Computed values

* Ag6InAu in P4/mmm: SCAN+rVV10 density of states within about 0.4 eV of the Fermi level 0.278 states/eV per atom
* Th5Pb3 in P63/mcm: r2SCAN+SOC density of states within about 0.4 eV of the Fermi level 0.785 states/eV per atom